First-principles data

- CrMnTe2 [R3m]: PBEsol (remark: doubtful: the average over energy may be far from the value at the Fermi level itself, and can even change the other way) electron spin polarization in an energy window around EF 90.72 %
- B1 aluminum phosphide: r2SCAN DOS near EF (about ±0.2 eV) 0.281 states/eV per atom, average electron speed at the Fermi level 6.437 10⁵ m/s, isotropic shear modulus μ (Hill approximation) 55.68 GPa, VRH Young's modulus 143.0 GPa, total energy per atom referenced to the zinc-blende (B3) structure 372.5 meV per atom, Hill-averaged Poisson ratio 0.284
- ordered Nb0.75Ta0.25O2 [C222]: WC cell volume per atom 12 Å³/atom
- ordered In0.5Sc0.5N [P3m1], uniaxial strain ε = +1% along [1-100]: MACE-MPA-0+D3(BJ) (machine-learned potential) cell volume per atom 15 Å³/atom
- WSSe [P-6m2]: PBE+D3(BJ) lowest q = 0 optical phonon frequency ν_opt (minus sign if imaginary) 28.83 cm-1
- Rb2KFeF6 [Fm-3m]: revPBE total magnetic moment per atom 0.5 μB per atom
- Sr2SnRuO6 [I4/m]: LAK (remark: doubtful: it includes the strain energy of another functional's geometry) ΔHf -2.3 eV/atom
- chalcopyrite CuGaSe2 [I-42d], +0.5% biaxial strain in the (001) plane: PBE strain energy Es 0.266 meV per atom, mean in-plane stress (negative in compression) 0.379 GPa
- Ge2Bi2Te5 [Cm], (001)-plane biaxial strain: +0.8%: PBE calculated min. direct gap 0.350 eV
- Fe7CoNi6 [P4/mmm], uniaxial strain ε = +1.2% along [001]: PBEsol total magnetic moment per atom 1.6 μB per atom
- rocksalt niobium nitride: rVV10 DOS near EF (about ±0.2 eV) 0.524 states/eV per atom
- ordered Ge1.5Si1.5N4 [P-6], (0001)-plane biaxial strain: -2%: PBEsol cell volume per atom 11 Å³/atom